First-principles data

[r2SCAN+rVV10] cesium platinum neptunium sulfide (Cs₂Pt₃NpS₆) [Fmmm]: hole mass (along a) = 2.3 m_e, hole mass (along c) = 3.4 m_e
[r2SCAN+rVV10] Cs2RbH3 [P-3m1]: hole mass (in the ab plane) = 0.94 m_e, hole mass (along c) = 0.74 m_e
[r²SCAN] dolomite calcium magnesium carbonate: hole mass (in the ab plane) = 3.7 m_e
[r²SCAN] bismuth americium oxide (BiAmO₃) [C2/m]: hole mass (along b) = 1.4 m_e